Within BEEF-vdW, Ge5Si4C (space group Imm2) (at 5 GPa) is found to have a mean density of states in a window of roughly ±0.2 eV centred on E_F of 0.047 states/eV per atom. Within r²SCAN+rVV10, Mo2Ir2Si3Ge (space group P4mm, #99) is found to have a ΔE_f of -0.16 eV per atom.